- low-density a-InGaZnO4 (ρ = 5.53 g/cm³), O atom (bonded to 1 In, 1 Ga and 1 Zn; 2.76 Å from the defect) at interstitial H (charge -1; as H on metal; nearest metals Zn at 1.6 Å, Zn at 1.7 Å, In at 2.3 Å, Ga at 3.3 Å and Zn at 3.5 Å): r²SCAN (remark: not checked against measurements; a learned potential made the glass; usually not the lowest form at this charge; without the cell's charged background, about 0.2 eV higher per unit of positive charge; with the core hole its sign may differ) initial-state ΔBE(O 1s) vs. the O mean in the defect-free film 0.00 eV, initial-state chemical shift of the O 1s XPS binding energy from the same atom's defect-free value -0.19 eV